We ran transition-state theory on HSE06-D3(BJ)//r2SCAN+rVV10 on the reaction [C2H3O2]* + AlMe2(OiPr) → Me* + [C2H3O2]AlMe(OiPr)* (AlMe2(OiPr) = isopropoxodimethylaluminium) at a full inhibitor layer of acetic acid (bound by AcOH + OH* → C2H3O2* + H2O; 5.4 per nm²), less one molecule per cell, on amorphous Al₂O₃ with 7.2 OH/nm² (lateral cell area 1.11 nm², under 10 Pa of gas) (remark: not checked against measurements; an unconfirmed saddle; one patch of a glass that a learned potential made; the reference layer relaxed to a lower form; the slab has a lower form; with estimated vibrations) and found that its log k (base 10, k in s⁻¹) for the surface reaction from the adsorbed state at 250 °C is -6.0.
When the reaction N-[C3H7Cl2Si]* + Hf(NMe2)4 → N-Hf(NMe2)3* + [C3H7Cl2Si]NMe2 (Hf(NMe2)4 = tetrakis(dimethylamido)hafnium) at a full inhibitor layer of trichloro(propyl)silane (bound by Si(nPr)Cl3 + H* → SiC3H7Cl2* + HCl; 2.6 per nm²) on amorphous Si₃N₄, surface groups: 4.3 NH₂/nm² + 4.3 NH/nm² (lateral cell area 1.16 nm², under 10 Pa of gas) is calculated with transition-state theory on optB88-vdW//r2SCAN+rVV10 (remark: not checked against measurements; from a constrained structure, not a true saddle; its edge-sharing tetrahedra may be unusually reactive; one patch of a glass that a learned potential made; the slab has a lower form; with estimated vibrations), the log k (base 10, k in s⁻¹) for the surface reaction from the adsorbed state at 250 °C is -45.6.
We ran transition-state theory on ωB97M-V//r2SCAN+rVV10 on the reaction O-H* + Hf(NEtMe)4 → O-Hf(NEtMe)3* + HNEtMe (Hf(NEtMe)4 = tetrakis(ethylmethylamido)hafnium) at a full inhibitor layer of acetic acid (bound by AcOH + OH* → C2H3O2* + H2O; 6.7 per nm²), less one molecule per cell, on amorphous HfO2 with 6.7 OH per nm² (1.19 nm² cell, gas at 10 Pa) (remark: not checked against measurements; a surface atom is drawn up, over an unknown barrier; crowded by its periodic images; from a constrained structure, not a true saddle; one patch of a glass that a learned potential made; the true top may be higher; with estimated vibrations) and found that its log k (base 10, k in s⁻¹) for the surface reaction from the adsorbed state at 250 °C is 3.0.
We ran transition-state theory on HSE06-D3(BJ)//r2SCAN+rVV10 on the reaction O-[C5H13O2Si]* + MoCl5 → O-MoCl4* + [C5H13O2Si]Cl at a full inhibitor layer of trimethoxy(propyl)silane (bound by Si(nPr)(OMe)3 + H* → SiC5H13O2* + CH4O; 2.8 per nm²), less one molecule per cell, on amorphous SiO₂ with 4.1 OH/nm² (lateral cell area 1.45 nm², under 10 Pa of gas) (remark: not checked against measurements; one patch of a glass that a learned potential made; the slab has a lower form; with estimated vibrations) and found that its log k (base 10, k in s⁻¹) for the surface reaction from the adsorbed state at 400 °C is -6.6.
We ran transition-state theory on rev-vdW-DF2//r2SCAN+rVV10 on the reaction Hf(NEtMe)4 → C12H31HfN4* + H* (by C-H scission; Hf(NEtMe)4 = tetrakis(ethylmethylamido)hafnium) at a full inhibitor layer of acetylacetone (enol) (bound by Hacac → C5H7O2* + ½ H2; 2.5 per nm²), less one molecule per cell, on bare Ru(0001) (1.57 nm² cell, gas at 10 Pa) (remark: not checked against measurements; with estimated vibrations) and found that its log k (base 10, k in s⁻¹) for the surface reaction from the adsorbed state at 250 °C is 4.5.
We ran transition-state theory on optB88-vdW//r2SCAN+rVV10 on the reaction Ru(EtCp)(dmpd) → Ru(EtCp)* + dmpd* (Ru(EtCp)(dmpd) = (2,4-dimethylpentadienyl)(ethylcyclopentadienyl)ruthenium) at a full inhibitor layer of butanal (bound by butanal → C4H7O* + ½ H2; 5.6 per nm²), less one molecule per cell, on bare TiN(100) slab (lateral cell area 1.78 nm², under 10 Pa of gas) (remark: not checked against measurements; from a constrained structure, not a true saddle; with estimated vibrations) and found that its log k (base 10, k in s⁻¹) for the surface reaction from the adsorbed state at 250 °C is -40.1.
When the reaction Hf(NMe2)4 → Hf(NMe2)3* + NMe2* (Hf(NMe2)4 = tetrakis(dimethylamido)hafnium) at a full inhibitor layer of acetic acid (bound by AcOH → C2H3O2* + ½ H2; 7.4 per nm²), less one molecule per cell, on bare W(110) (1.48 nm² cell, gas at 10 Pa) is calculated with transition-state theory on rev-vdW-DF2//r2SCAN+rVV10 (remark: not checked against measurements; from a constrained structure, not a true saddle; the inhibitors move aside, over an unknown barrier; with estimated vibrations), the log k (base 10, k in s⁻¹) for the surface reaction from the adsorbed state at 250 °C is -30.8.
When the reaction [C4H9S]* + Hf(NMe2)4 → NMe2* + [C4H9S]Hf(NMe2)3 (Hf(NMe2)4 = tetrakis(dimethylamido)hafnium) at a full inhibitor layer of butanethiol (bound by BuSH → C4H9S* + ½ H2; 5.9 per nm²) on clean molybdenum (110) surface (lateral cell area 1.54 nm², under 10 Pa of gas) is calculated with transition-state theory on rev-vdW-DF2//r2SCAN+rVV10 (remark: not checked against measurements; an inhibitor lifts off the surface, over an unknown barrier; from a constrained structure, not a true saddle; with estimated vibrations), the log k (base 10, k in s⁻¹) for the surface reaction from the adsorbed state at 250 °C is -56.1.
When the reaction O-[C4H12NSi]* + TiCl4 → O-TiCl3* + [C4H12NSi]Cl* at a full inhibitor layer of bis(dimethylamino)dimethylsilane (bound by SiMe2(NMe2)2 + H* → SiC4H12N* + C2H7N; 2.0 per nm²), less one molecule per cell, on amorphous TiO₂ with 4.1 OH/nm² (lateral cell area 1.46 nm², under 10 Pa of gas) is calculated with transition-state theory on optB88-vdW//r2SCAN+rVV10 (remark: not checked against measurements; one patch of a glass that a learned potential made; with estimated vibrations), the log k (base 10, k in s⁻¹) for the surface reaction from the adsorbed state at 250 °C is 3.1.
When the reaction [C8H17S]* + Ru(tmm)(CO)3 → [C8H17S]Ru(tmm)(CO)2* + CO (Ru(tmm)(CO)3 = tricarbonyl(trimethylenemethane)ruthenium) at a full inhibitor layer of 1-octanethiol (bound by OctSH → C8H17S* + ½ H2; 6.1 per nm²) on clean copper (111) surface (lateral cell area 1.48 nm², under 10 Pa of gas) is calculated with transition-state theory on optB88-vdW//r2SCAN+rVV10 (remark: not checked against measurements; from a constrained structure, not a true saddle; with estimated vibrations), the log k (base 10, k in s⁻¹) for the surface reaction from the adsorbed state at 250 °C is -77.2.
When the reaction SiH3Me → SiH2Me* + H* (opening one of the surface's Si-Si bonds; SiH3Me = methylsilane) on 2×1-reconstructed Si(100) with both atoms of each dimer terminated by one Cl apiece (lateral cell area 1.18 nm², under 10 Pa of gas) is calculated with transition-state theory on ωB97M-V//r2SCAN+rVV10 (remark: r2SCAN+rVV10 missed its lab check on sticking probabilities; a higher saddle may lie on the way; with estimated vibrations), the log k (base 10, k in s⁻¹) for the surface reaction from the adsorbed state at 250 °C is -11.3.
We ran transition-state theory on rev-vdW-DF2//r2SCAN+rVV10 on the reaction O-H* + Ru(tmm)(CO)3 → O-Ru(CO)3(tmm·H)* (Ru(tmm)(CO)3 = tricarbonyl(trimethylenemethane)ruthenium) at a full inhibitor layer of (dimethylamino)trimethylsilane (bound by SiMe3(NMe2) + H* → SiC3H9* + C2H7N; 3.4 per nm²), less one molecule per cell, on amorphous InGaZnO₄ with 6.9 OH/nm² (lateral cell area 1.16 nm², under 10 Pa of gas) (remark: not checked against measurements; from a constrained structure, not a true saddle; one patch of a glass that a learned potential made; the slab has a lower form; the true top may be higher; with estimated vibrations) and found that its log k (base 10, k in s⁻¹) for the surface reaction from the adsorbed state at 250 °C is -6.5.